First-principles data

Calculations on CaSeO₄ [I4₁/amd] with r²SCAN yield a selenium 4p occupation number per atom of 1.4, a Se 4p-band center vs. VBM (occupied states) of -5.18 eV, an oxygen 2p occupation number per atom of 5.0 and an O 2p-band center vs. VBM (occupied states) of -1.99 eV.
Calculations on Ni₁₃Eu₃B₂ [P6/mmm] with r²SCAN yield a boron 2p occupation number per atom of 2.6 and a boron 2p band centre (filled states only, Fermi level at zero) of -4.29 eV.
Calculations on LiSH [Ama2] with r²SCAN yield a hydrogen 1s occupation number per atom of 0.5, a H 1s-band center vs. VBM (occupied states) of -4.28 eV, a sulfur 3p occupation number per atom of 5.0 and a S 3p-band center vs. VBM (occupied states) of -1.77 eV.
Calculations on MoSc₂BiO₈ [Cmmm] with r²SCAN yield a molybdenum 4d occupation number per atom of 3.3, a molybdenum 4d band centre (filled states only, Fermi level at zero) of -5.17 eV, an oxygen 2p occupation number per atom of 4.9 and an oxygen 2p band centre (filled states only, Fermi level at zero) of -3.30 eV.
Calculations on Sn₄Pd₃NiCa₂ [P4̄m2] with r²SCAN yield a tin 5p occupation number per atom of 3.0 and a tin 5p band centre (filled states only, Fermi level at zero) of -2.94 eV.
With r²SCAN, we obtain for CoFe₆V [P4/mmm] a vanadium 3d occupation number per atom of 3.9, a vanadium 3d band centre (filled states only, Fermi level at zero) of -2.53 eV, an iron 3d occupation number per atom of 6.8, an iron 3d band centre (filled states only, Fermi level at zero) of -2.61 eV, a cobalt 3d occupation number per atom of 7.7 and a cobalt 3d band centre (filled states only, Fermi level at zero) of -2.76 eV.
Calculations on AlSc₃C₄ [Immm] with r²SCAN yield a scandium 3d occupation number per atom of 1.8, a scandium 3d band centre (filled states only, Fermi level at zero) of -3.22 eV, an aluminum 3p occupation number per atom of 1.9, an aluminum 3p band centre (filled states only, Fermi level at zero) of -5.37 eV, a carbon 2p occupation number per atom of 3.4 and a carbon 2p band centre (filled states only, Fermi level at zero) of -4.74 eV.
Calculations on Rh₂LaB [P6₂22] with r²SCAN yield a lanthanum 5d occupation number per atom of 2.0, a lanthanum 5d band centre (filled states only, Fermi level at zero) of -2.70 eV, a lanthanum 4f occupation number per atom of 0.2, a lanthanum 4f band centre (filled states only, Fermi level at zero) of -1.90 eV, a rhodium 4d occupation number per atom of 8.3 and a rhodium 4d band centre (filled states only, Fermi level at zero) of -2.42 eV.
With r²SCAN, we obtain for Fr3PdF7 [P4/mbm] a palladium 4d occupation number per atom of 7.5, a Pd 4d-band center vs. VBM (occupied states) of -4.06 eV, a fluorine 2p occupation number per atom of 5.6 and a F 2p-band center vs. VBM (occupied states) of -2.88 eV.
Calculations on RhCoVGe [I4̄m2] with r²SCAN yield a vanadium 3d occupation number per atom of 3.9, a vanadium 3d band centre (filled states only, Fermi level at zero) of -2.56 eV, a cobalt 3d occupation number per atom of 7.9, a cobalt 3d band centre (filled states only, Fermi level at zero) of -2.07 eV, a rhodium 4d occupation number per atom of 8.3 and a rhodium 4d band centre (filled states only, Fermi level at zero) of -3.67 eV.
With r²SCAN, we obtain for AuSc₂N [Cmcm] a scandium 3d occupation number per atom of 1.7, a scandium 3d band centre (filled states only, Fermi level at zero) of -2.73 eV, a gold 5d occupation number per atom of 9.6, a gold 5d band centre (filled states only, Fermi level at zero) of -4.91 eV, a nitrogen 2p occupation number per atom of 4.2 and a nitrogen 2p band centre (filled states only, Fermi level at zero) of -4.05 eV.
With r²SCAN, we obtain for PdIr₃Fe₄ [Pmmm] an iron 3d occupation number per atom of 6.5, an iron 3d band centre (filled states only, Fermi level at zero) of -3.70 eV, an iridium 5d occupation number per atom of 8.1, an iridium 5d band centre (filled states only, Fermi level at zero) of -3.29 eV, a palladium 4d occupation number per atom of 9.3 and a palladium 4d band centre (filled states only, Fermi level at zero) of -3.84 eV.
Calculations on AcRuO4Cl [C2/m] with r²SCAN yield an actinium 6d occupation number per atom of 1.0, an Ac 6d-band center vs. VBM (occupied states) of -3.80 eV, an actinium 5f occupation number per atom of 0.4, an Ac 5f-band center vs. VBM (occupied states) of -3.13 eV, a ruthenium 4d occupation number per atom of 5.4 and a Ru 4d-band center vs. VBM (occupied states) of -5.70 eV.
Calculations on Co₄Sc₅Si₁₀ [P4/mbm] with r²SCAN yield a scandium 3d occupation number per atom of 2.0, a scandium 3d band centre (filled states only, Fermi level at zero) of -2.40 eV, a cobalt 3d occupation number per atom of 8.1, a cobalt 3d band centre (filled states only, Fermi level at zero) of -2.20 eV, a silicon 3p occupation number per atom of 2.9 and a silicon 3p band centre (filled states only, Fermi level at zero) of -3.78 eV.
With r²SCAN+rVV10, we obtain for BiNa₂Cs₄As [P6̄m2] an arsenic 4s occupation number per atom of 1.8, an As 4s-band center vs. VBM (occupied states) of -8.40 eV, an arsenic 4p occupation number per atom of 4.7 and an As 4p-band center vs. VBM (occupied states) of -0.42 eV.
With r²SCAN+U, we obtain for PuRb₃F₆ [P2₁/c] a fluorine 2p occupation number per atom of 5.7 and a F 2p-band center vs. VBM (occupied states) of -5.00 eV.
Calculations on RhLaAs [P6̄m2] with r²SCAN yield a lanthanum 5d occupation number per atom of 1.9, a lanthanum 4f occupation number per atom of 0.2, a lanthanum 4f band centre (filled states only, Fermi level at zero) of -1.53 eV, a rhodium 4d occupation number per atom of 8.4, a rhodium 4d band centre (filled states only, Fermi level at zero) of -2.13 eV and an arsenic 4s occupation number per atom of 1.5.
With r²SCAN, we obtain for AlTi₂O [P6₃/mmc] a titanium 3d occupation number per atom of 2.8, a titanium 3d band centre (filled states only, Fermi level at zero) of -1.83 eV, an aluminum 3p occupation number per atom of 2.3, an aluminum 3p band centre (filled states only, Fermi level at zero) of -3.05 eV, an oxygen 2p occupation number per atom of 4.9 and an oxygen 2p band centre (filled states only, Fermi level at zero) of -7.23 eV.
With r²SCAN, we obtain for In₉Ni₂K [P6/mmm] a potassium 3p occupation number per atom of 6.0, a potassium 3p band centre (filled states only, Fermi level at zero) of -15.60 eV, a nickel 3d occupation number per atom of 8.9, a nickel 3d band centre (filled states only, Fermi level at zero) of -2.20 eV, an indium 5s occupation number per atom of 1.2 and an indium 5s band centre (filled states only, Fermi level at zero) of -5.59 eV.
Calculations on Mn₆(PO₄)₄·H₂O [Cc] with r²SCAN+U yield a manganese 3d occupation number per atom of 5.2, a Mn 3d-band center vs. VBM (occupied states) of -2.28 eV, a hydrogen 1s occupation number per atom of 0.4, a H 1s-band center vs. VBM (occupied states) of -8.24 eV, a phosphorus 3p occupation number per atom of 1.0 and a P 3p-band center vs. VBM (occupied states) of -6.35 eV.
Calculations on Co2Sn3Te3 [R-3] with r²SCAN yield a tellurium 5s occupation number per atom of 1.8, a Te 5s-band center vs. VBM (occupied states) of -11.53 eV, a tellurium 5p occupation number per atom of 4.2 and a Te 5p-band center vs. VBM (occupied states) of -3.20 eV.
With r²SCAN+rVV10, we obtain for C20H15FN2O2 [P-1] a nitrogen 2p occupation number per atom of 3.4, a N 2p-band center vs. VBM (occupied states) of -4.16 eV, a fluorine 2p occupation number per atom of 5.2 and a F 2p-band center vs. VBM (occupied states) of -6.52 eV.
With r²SCAN, we obtain for Sr₂EuAs₂O₈ [R3̄m] an arsenic 4p occupation number per atom of 1.2, an arsenic 4p band centre (filled states only, Fermi level at zero) of -9.03 eV, an oxygen 2p occupation number per atom of 4.8 and an oxygen 2p band centre (filled states only, Fermi level at zero) of -6.59 eV.
With r²SCAN, we obtain for AlCo₄S₈ [F4̄3m] a cobalt 3d occupation number per atom of 7.6, a cobalt 3d band centre (filled states only, Fermi level at zero) of -1.62 eV, an aluminum 3p occupation number per atom of 1.6, a sulfur 3p occupation number per atom of 4.5 and a sulfur 3p band centre (filled states only, Fermi level at zero) of -3.47 eV.
Calculations on Ag₂K₂GeS₄ [Fddd] with r²SCAN yield a germanium 4p occupation number per atom of 2.2, a sulfur 3p occupation number per atom of 4.9 and a S 3p-band center vs. VBM (occupied states) of -2.29 eV.
Calculations on Ga₂CuRh₄Mg [P4/mmm] with r²SCAN yield a rhodium 4d occupation number per atom of 8.5, a rhodium 4d band centre (filled states only, Fermi level at zero) of -2.30 eV, a copper 3d occupation number per atom of 9.7, a copper 3d band centre (filled states only, Fermi level at zero) of -2.44 eV, a gallium 4s occupation number per atom of 1.2 and a gallium 4s band centre (filled states only, Fermi level at zero) of -7.11 eV.
Calculations on Rh₄ScLa₂Si₃ [P4̄m2] with r²SCAN yield a lanthanum 5d occupation number per atom of 2.1, a lanthanum 5d band centre (filled states only, Fermi level at zero) of -2.64 eV, a lanthanum 4f occupation number per atom of 0.2, a lanthanum 4f band centre (filled states only, Fermi level at zero) of -2.07 eV, a scandium 3d occupation number per atom of 1.8 and a scandium 3d band centre (filled states only, Fermi level at zero) of -2.39 eV.
With r²SCAN, we obtain for GaMoTaC [P6̄m2] a gallium 4p occupation number per atom of 2.2, a gallium 4p band centre (filled states only, Fermi level at zero) of -3.57 eV, a carbon 2p occupation number per atom of 3.2 and a carbon 2p band centre (filled states only, Fermi level at zero) of -5.65 eV.
With r²SCAN, we obtain for Ga₃PdLa₂Ge₄ [P4̄m2] a germanium 4p occupation number per atom of 2.7 and a germanium 4p band centre (filled states only, Fermi level at zero) of -3.56 eV.
Calculations on VLaGe₃ [P6₃/mmc] with r²SCAN yield a germanium 4s occupation number per atom of 1.3, a germanium 4s band centre (filled states only, Fermi level at zero) of -8.69 eV, a germanium 4p occupation number per atom of 2.7 and a germanium 4p band centre (filled states only, Fermi level at zero) of -2.96 eV.
Calculations on H₅O₇InP₂ [P6₃mc] with r²SCAN+rVV10 yield an indium 5s occupation number per atom of 0.5, an In 5s-band center vs. VBM (occupied states) of -6.93 eV, an indium 5p occupation number per atom of 0.8, an In 5p-band center vs. VBM (occupied states) of -4.89 eV, a hydrogen 1s occupation number per atom of 0.6 and a H 1s-band center vs. VBM (occupied states) of -6.08 eV.
With r²SCAN+rVV10, we obtain for C₁₄H₁₂Cl₂Te₂ [C2/c] a carbon 2p occupation number per atom of 3.1, a hydrogen 1s occupation number per atom of 0.7, a H 1s-band center vs. VBM (occupied states) of -5.98 eV, a tellurium 5s occupation number per atom of 1.8, a Te 5s-band center vs. VBM (occupied states) of -10.22 eV and a tellurium 5p occupation number per atom of 4.0.